{"formula": "AcAu2", "sg": "P6/mmm", "xc": "r2SCAN", "smallest principal plasma frequency ħω_p [eV]": 4.38, "solar absorptance of a flat surface [%]": 33, "negative of the ratio of the real to the imaginary part of the permittivity at 633 nm": 1.38, "633 nm reflectivity [%]": 75, "visible light transmission (VLT) at 10 nm film thickness [%]": 45}
{"formula": "Rb10Cu7Hg5Te20", "sg": "P-4m2", "case": "wavelength: 555, thickness: 200", "xc": "r2SCAN", "smallest principal plasma frequency ħω_p [eV]": 0.01, "ratio of the two largest principal plasma energies (smaller/larger)": 1, "transparency bandwidth above the lowest plasmon energy [eV]": 0.13, "555 nm reflectivity [%]": 22, "negative of the ratio of the real to the imaginary part of the permittivity at 555 nm": 0.00, "CIELAB L*": 52}